First-principles data

BaZn3P3 in #223 | r2SCAN | lattice constant a 6.692 Å
SrCuBiSe3 in P-1, neutral Xe interstitial, 36-atom cell, from the pure elements | N12 (remark: doubtful: it includes the strain energy of another functional's geometry) | formation energy 2.09 eV
Ba4Sr2Ca3 in #12 | HSE06 | density of states within about 0.2 eV of the Fermi level 1.318 states/eV per atom
CuInAl4O8 in #216, neutral vacant aluminum site, relative to the pure elements, supercell of 28 atoms | PBEsol | formation energy 7.57 eV
BaAuGe, film with its surfaces parallel to the (11-20) planes, thickness t ≈ 9 Å (ordered-cell indices) | HSE06 | calculated band gap 0.00 eV
Ag3GeS4 in #121, neutral helium interstitial, supercell of 32 atoms | r2SCAN | largest shift of a host atom 0.153 Å
CaPd4In2(100) slab in #136, thickness t = 11.7 Å | TASK | work function 3.07 eV
NaSnF2Cl in P21/m, (110) surface, 10.0 Å film | HSE06 (remark: doubtful: it includes the strain energy of another functional's geometry) | surface energy 0.18 J/m²
distrontium stannate in #138, substitutional germanium impurity at the tin site, substituted fraction x = 1/4 | TM (remark: doubtful: it includes the strain energy of another functional's geometry) | substitution energy -0.06 eV
Mg2FeGa3(10-10) slab in #194, thickness t = 4.5 Å | PBEsol+DMFT | largest lasting moment of a d shell in the paramagnet 1.568 μB | largest instantaneous moment of a d shell 2.165 μB | mass enhancement of the quasiparticles 2.692
LiSr3IrO6 in #167, substitutional lanthanum impurity at the strontium site, substituted fraction x = 1/12 | r2SCAN | lattice constant a 9.617 Å | lattice constant c 11.15 Å | mean distance from the doped site to its 8 nearest neighbours 2.554 Å | change in volume per atom -0.038 %
Sc2GeS in #166 | PBEsol | elastic Debye temperature 389.5 K